- T1-phase NaNbO3 (Cmcm): DFT (PBEsol) formation energy -2.57 eV per atom [observed: NaNbO3 (rhombic, Pbcm): formation enthalpy = -1325 kJ/mol, or -2.747 eV/atom (298 K)]